First-principles data

Formula; System; Method; Remark; Energy change on moving that oxygen atom into the electrode [eV]
(001)-oriented polar orthorhombic ZrO2 (space group Pca2_1) between short-circuited (110)-oriented platinum electrodes; 8 cation planes thick, fcc Pt strained to fit the film, abrupt single-domain model, polarization counted from cubic fluorite, polarized from bottom to top, with one O moved from the film's outermost layer into the electrode at the top interface, one per 80 Å², neutral cell; PBEsol with a finer k-mesh on r2SCAN+rVV10 geometries; "the same calculation in r2SCAN+rVV10 missed its lab check; the electrode is strained by up to 5.3%; an electrode reconstructed; the defect may be spread over several sites; includes a change in the film far from the defect"; 2.96